Computed values

With HSE06, we obtain for chlorine at the oxygen position neighboring an aluminum vacancy in α-Al2O3 in R-3c (charge -1, spin 1/2, about C1 symmetry, nucleus: Al with 6 O at 1.82 to 1.99 Å, 1.93 Å from the atom with the most spin) (remark: the isotropic part lacks core polarization) a ²⁷Al isotropic hyperfine coupling constant of -22.3 MHz and a b(²⁷Al) = (A_∥ − A_iso)/2 of 1.07 MHz.